DFT results

compound & symmetry & case & method & remark & result \\
\hline
TaAs2 & No. 12 & (010) in-plane biaxial strain of +0.8% & PW91 & - & ΔE vs. the undeformed cell 2.265 meV atom⁻¹; mean in-plane stress σ∥ (positive = tensile) 2.452 GPa \\
ordered In0.5Al0.5As0.5Sb0.5 & No. 25 & lattice fixed to that of InGaAsSb & GGA-PBE & - & calculated energy band gap 0.22 eV \\
Ba2ZrPbO6 & No. 123 & - & SevenNet-0 (machine-learned potential) & - & elastic tensor component C44 62.69 GPa \\
HfSnSi2O8 & I-4m2 & - & GGA-PBE & - & total (electronic + ionic) dielectric constant 12.4 \\
HfTa2C2Si & No. 164 & under 10 GPa & GGA-PBEsol & - & mean density of states in a window of roughly ±0.2 eV centred on EF 0.547 states/eV per atom \\
Co2NiPAs2 & No. 36 & - & GGA-PBE & - & highest spin magnetic moment among all atomic sites 0.000 μ_B \\
ordered GaTe0.25Se0.5S0.25 & No. 156 & P3m1 configuration, 12% heteroatomic pairs & r²SCAN & doubtful: it includes the strain energy of another functional's geometry & formation energy from the elements -0.61 eV/atom \\
Re2S2SeTe & P3m1 & - & r²SCAN+D3(BJ) & - & formation energy from the elements -0.17 eV/atom \\